r2SCAN+U run on BaCeMo2O6 (space group P21) finished: net spin moment = 0.20 μB per atom
r2SCAN+rVV10 run on orthorhombic TlLuMg₃S₅ (space group No. 25) finished: net spin moment = 0.00 μB per atom
r2SCAN+U run on KNi2AsO6 (space group P312) finished: net spin moment = 0.00 μB per atom
DFT (r2SCAN) run on BaAlH5 (space group Pna21) finished: net spin moment = 0.00 μB per atom
DFT (r2SCAN) run on hexagonal PaRh₆GaAs₃ (space group No. 187) finished: net spin moment = 0.00 μB per atom
DFT (r2SCAN) run on hexagonal SrRh₆Bi₄ (space group No. 187) finished: net spin moment = 0.00 μB per atom
DFT (PBE) run on tetragonal Pd₄Al (space group No. 87) finished: net spin moment = 0.00 μB per atom
DFT (PBE) run on hexagonal MnRuP (space group No. 189) finished: net spin moment = 0.00 μB per atom